{"compound": "gaseous CoBr(CO)3", "system": "name: bromotricarbonylcobalt", "method": "G0W0@ωB97X-D3(BJ)//ωB97X-D3(BJ)", "remark": "not checked against measurements; a ground state's spin is unsure", "E_B of occupied level 7 (numbered from the HOMO, degenerate levels grouped) [eV]": 10.8, "E_B of occupied level 8 (numbered from the HOMO, degenerate levels grouped) [eV]": 11.1, "E_B of occupied level 9 (numbered from the HOMO, degenerate levels grouped) [eV]": 11.6, "E_B of occupied level 10 (numbered from the HOMO, degenerate levels grouped) [eV]": 15.6, "E_B of occupied level 11 (numbered from the HOMO, degenerate levels grouped) [eV]": 15.9, "E_B of occupied level 12 (numbered from the HOMO, degenerate levels grouped) [eV]": 17.2}
{"compound": "a Si vacancy near the interface of HfO2/SiO2 on Si(110)", "system": "2.7 Å into the Si from interface 4, the lower (110) face of Si against SiO2, at a site bonded to 4 Si", "method": "HSE06", "remark": "one site in one model; this method missed its lab check", "one third of the trace of the 29Si hyperfine tensor A, atom with the most spin, charge state +1 [MHz]": -244.3}
{"compound": "3H-decorated Si vacancy near the Si4O5N2/Si(001) interface", "system": "1.0 Å deep in Si, measured from interface 1", "method": "HSE06", "remark": "one site in one model", "total spin moment in charge state -1 [Bohr magnetons]": 0.00}
{"compound": "cubic boron nitride", "system": "substitutional vanadium on the boron site", "method": "HSE06", "remark": "this method missed its lab check on levels", "ZPL of the conduction-band-to-defect transition (initial charge state +1) [eV]": 3.88, "relaxation energy E_rel (electron capture, initial charge +1) [eV]": 0.53, "avg. phonon energy (e⁻ capture at q = +1) [meV]": 132, "Huang–Rhys factor (lower bound) for electron capture in the +1 charge state": 4.0, "classical electron capture barrier ΔE_b (initial charge +1) [eV]": 5.28, "peak emission energy E_em for electron capture at charge +1 (if radiative) [eV]": 3.35}
{"compound": "gaseous CF2ClCF2Cl", "system": "name: 1,2-dichlorotetrafluoroethane", "method": "G0W0@ωB97X-D3(BJ)//ωB97X-D3(BJ)", "E_B of occupied level 1 (numbered from the HOMO, degenerate levels grouped) [eV]": 12.6, "E_B of occupied level 2 (numbered from the HOMO, degenerate levels grouped) [eV]": 12.9, "E_B of occupied level 3 (numbered from the HOMO, degenerate levels grouped) [eV]": 13.1, "E_B of occupied level 4 (numbered from the HOMO, degenerate levels grouped) [eV]": 13.3, "E_B of occupied level 5 (numbered from the HOMO, degenerate levels grouped) [eV]": 13.8, "E_B of occupied level 6 (numbered from the HOMO, degenerate levels grouped) [eV]": 15.5}
{"compound": "a-GaZnO (Ga:Zn = 5:1)", "system": "Ga atom (bonded to 4 O; 2.12 Å from the defect) at an O vacancy (charge +2; the missing O was bonded to 3 Ga; nearest metals Ga at 2.1 Å, Ga at 2.6 Å, Ga at 2.7 Å, Ga at 2.9 Å and Ga at 3.8 Å)", "method": "r2SCAN", "remark": "such values missed their lab check; a learned potential made the glass; includes a lasting rearrangement of the glass; the sign means little, as η is near 1", "⁷¹Ga quadrupole coupling C_Q (eQV_zz/h) [MHz]": 49.7, "asymmetry η_Q of the quadrupole coupling tensor": 0.95}
{"compound": "Si(100)-2×1 fully covered by Br-Si-Si-Br dimers", "system": "one impact of a neutral 50 eV Ar atom, incident at 75° from the normal, on a line that passes 1.18 Å from Br 2.1 Å above the top and 0.66 Å from Br 2.1 Å above the top, slab at 0 K", "method": "r2SCAN molecular dynamics", "remark": "one trajectory, not a mean", "maximum depth d_max of Ar below the topmost host atom (negative above it) [Å]": -3.27, "distance of closest approach between the projectile and any Br atom [Å]": 1.85, "maximum Si recoil energy in the slab [eV]": 1.02, "maximum Br recoil energy in the slab [eV]": 2.88}
{"compound": "hydroxylated α-Al2O3(0001) surface with 15.3 bridging OH groups per nm²", "system": "N atom (in C10H24N3W; bonded to 2 C and W) of the adsorbed product of the step O-H* + W(NtBu)2(NMe2)2 → O-W(NtBu)2(NMe2)* + HNMe2, surface concentration Γ = 0.73 nm⁻²", "method": "r2SCAN on r2SCAN+rVV10 geometries", "remark": "the product may have lower forms", "N Bader charge (ground state) [e]": -1.26, "Bader charge of N with the core hole (hole charge included) [e]": -1.20, "core-hole-induced increase in the adsorbate's Bader electron count (overestimates CT)": 0.17}
{"compound": "wurtzite GaN", "space_group": "P63mc", "system": "Ca on Ga's site next to In on Ga's site, charge 0, spin 1/2, about C1 symmetry, nucleus: Ga with 4 N at 1.93 to 1.95 Å, 4.66 Å from the atom with the most spin", "method": "PBEsol on HSE06 geometries", "⁶⁹Ga nuclear quadrupole coupling eQV_zz/h [MHz]": -4.02, "atomic spin population (Voronoi partitioning) [electrons]": 0.003}
{"compound": "m-HfO2(001)/a-SiO2 heterostructure", "system": "O vacancy (charge 0; 1.9 Å into the amorphous SiO2 from the interface; nearest its centre are Si at 1.4 Å, Si at 1.4 Å and O at 2.4 Å) in a stack", "method": "PBEsol on HSE06 geometries", "remark": "atoms' shifts narrowly missed their lab check; one small model of the interface", "initial-state O 1s XPS shift produced by the defect at a single atomic site 2.8 Å from its center [eV]": -0.05, "initial-state O 1s XPS shift produced by the defect at a single atomic site 3.1 Å from its center [eV]": 0.01, "initial-state O 1s XPS shift produced by the defect at a single atomic site 3.4 Å from its center [eV]": -0.07, "initial-state Si 2p XPS shift produced by the defect at a single atomic site 3.5 Å from its center [eV]": 0.04, "initial-state O 1s XPS shift produced by the defect at a single atomic site 3.6 Å from its center [eV]": 0.04, "initial-state Hf 4f XPS shift produced by the defect at a single atomic site 3.6 Å from its center [eV]": -0.04}
{"compound": "a-InGaO (In:Ga = 1:1)", "system": "O atom (of a hydroxyl; neighbours Ga at 1.92 Å (which has 4 O), In at 2.14 Å (5 O); H at 1.007 Å; 1.01 Å from the defect) at interstitial H (charge -1; as a hydroxyl; nearest metals Ga at 2.3 Å, Ga at 2.5 Å, In at 2.5 Å, In at 3.2 Å and In at 3.2 Å)", "method": "HSE06 ΔSCF on r2SCAN geometries", "remark": "a learned potential made the glass; metals trap two of the electrons, and in HSE06 such forms are almost never as stable as charge +1; includes a lasting rearrangement of the glass; without the cell's charged background, about 0.2 eV higher per unit of positive charge", "core-electron binding energy shift ΔCEBE of O 1s from the O mean in the defect-free film [eV]": 0.82}
{"compound": "paraguanajuatite (dibismuth triselenide)", "system": "interstitial palladium", "method": "r2SCAN+rVV10", "remark": "this charge state isn't settled", "minimum Pd–Se interatomic distance in charge state +2 [Å]": 2.67}
{"compound": "I* on Si-terminated PtSi(011), axes b < a < c, pre-covered by 6.3 I*/nm²", "system": "in-plane cell area 1.58 nm²", "method": "rev-vdW-DF2", "remark": "the surface itself rearranges", "minimum bond length from adsorbed-species iodine to surface silicon [Å]": 2.66, "minimum bond length from adsorbed-species iodine to surface platinum [Å]": 2.79}
{"compound": "one adsorbed bismuth atom at a step with a triangular microfacet (B type) on the (111) surface of rhodium", "method": "transition-state theory on PBEsol", "remark": "the same calculation in r2SCAN+rVV10 missed its lab check on barriers", "terrace hopping rate per path at 25 °C [s⁻¹]": 1.1e+09, "terrace hopping rate per path at 100 °C [s⁻¹]": 4.5e+09, "terrace hopping rate per path at 250 °C [s⁻¹]": 2.3e+10, "terrace hopping rate per path at 400 °C [s⁻¹]": 5.7e+10}
{"compound": "AuAl2 (gold dialuminide)", "space_group": "No. 225", "system": "Br at a vacancy trap on the Al sublattice, Br coordination: 4 Au + 6 Al, vacancy E_f included, Br ref.: HBr with H2 evolved, Al ref.: pure element", "method": "RPBE on rescaled r2SCAN geometries", "remark": "not checked against measurements", "solution energy without ZPE correction [eV]": 2.88, "energy of dissolution (r2SCAN ZPVE included) [eV]": 2.88}
{"compound": "the aqueous equilibrium [Ce(C6H6O7)(H2O)5]²⁺ ⇌ [Ce(C6H5O7)(H2O)5]⁺ + H⁺", "system": "ligand, in any protonation state: citrate", "method": "ωB97M-V/SMD//B3LYP-D4 with 12 explicit outer waters", "remark": "this method missed its lab check; the method's mean absolute error on like measurements is 1.6 log units", "pKa (25 °C)": -1.2, "ΔG°_rxn(25 °C) [kJ/mol]": -7.0}